DFT results

Neutral fluorine at an interstitial site (F_i) in HT-LiCoO2 (supercell size: 28 atoms, reference: pure elements) was studied in DFT-r2SCAN (remark: doubtful), where its E_form equals 1.84 eV.

the NiGa2Se4(101) surface in I-42m, no. 121 (t_film = 4.9 Å) was studied in DFT-PBE, where its EA equals 5.18 eV.

The (010) surface of MgZn3O4 in Amm2 (11.7 Å film) was studied in PBE+D3(BJ) (remark: doubtful: the cell's symmetry or starting geometry may have kept it from a lower structure), where its IP equals 5.56 eV.

Within MS2, Mo3IrO8 in P2/m, no. 10 (remark: doubtful: it includes the strain energy of another functional's geometry) is found to have a formation energy of -1.68 eV per atom.

Ta substituting for Ti in antiperovskite Ti3InC in Pm-3m (4.17% Ta) was studied in DFT-PBEsol, where its N(E) within ~0.4 eV of EF equals 0.715 states/eV per atom.

Within DFT-PBE, Mo3CrN4 in P-3m1, no. 164 (remark: doubtful; without LO-TO splitting) is found to have a highest-frequency Γ mode without LO–TO splitting of 596 cm⁻¹.

Within DFT-PBE, the ordered W0.8Mo0.2(0001) surface in R-3m, no. 166 (t_film = 4.6 Å) (remark: doubtful) is found to have a N(E) within ~0.2 eV of EF of 0.714 states/eV per atom.

A neutral Y vacancy in Be2YNbSi2 in P-3m1 (24-atom cell, from the pure elements) was studied in DFT-PBEsol (remark: doubtful: it includes the strain energy of another functional's geometry), where its E_form equals 5.50 eV.

Within SevenNet-l3i5 (machine-learned potential), sulfur replacing nitrogen (SN) in In2NAs in P3m1, no. 156 (1/9 substitution) is found to have a substitution energy E_sub of -2.05 eV.

The neutral nitrogen vacancy (VN) (next to 1 Al, 1 Ga and 4 Sc) in Sc2AlGaN4 in P4/mmm, no. 123 (supercell size: 32 atoms, reference: pure elements) was studied in DFT-PBE, where its E_form equals 2.59 eV.

Within PBE+D3(BJ), Sn2SSe3 in P21/m (remark: doubtful) is found to have a directionally averaged hole effective mass (harmonic mean) of 0.683 mₑ.

Within MACE-MPA-0+D3(BJ) (machine-learned potential), AlGa3O6 in Pm is found to have a formation energy of -2.26 eV per atom.